r²SCAN run on V₂OH₂F₂ (space group C2/c, no. 15) finished: mean distance from F to its 2 nearest neighbours = 2.068 Å, mean distance from H to its 2 nearest neighbours = 1.776 Å